Calculated properties

Formula, Space group, System, Theory, Result
AsCaLi, Pnma, -, r2SCAN, net spin moment 0.00 μ_B/atom
Cl₂GeS, Pnna, -, r2SCAN+rVV10, mean atomic volume 26.8 Å3/atom
FeGaTa₄, P4/mcc, -, r2SCAN, B0 201 GPa
Tb3Pt2In3, P-62m, -, r2SCAN, mass density 10.76 g/cm3; signed distance to the hull of all other phases (positive above) 18 meV per atom; Fermi-level density of states 0.56 per eV per atom
Ag₂GeHgS₃Se, Pc, (101) facet, r2SCAN, surface energy γ 0.29 J m⁻²
Rh₃Sn₅Y₂, Cmc2₁, -, r2SCAN+rVV10, elongation ratio of the Wulff shape 1.09; equilibrium morphology flatness 1.012; area fraction of the dominant facet family in the Wulff shape 17 %; ⟨γ⟩_Wulff 1.35 J m⁻²; energy of formation of a 5 nm nanocrystal -0.569 eV per atom; sphericity Ψ of the equilibrium particle shape 0.96
Pb₂Se₃Tl, Immm, -, r2SCAN+rVV10, mass density 8.35 g/cm3; signed distance to the hull of all other phases (positive above) 27 meV per atom; cohesive energy 3.32 eV per atom; Fermi-level density of states 0.29 per eV per atom
Pb7Sn8NbTe16, Cm, (111) surface, r2SCAN+rVV10, surface energy γ 0.38 J m⁻²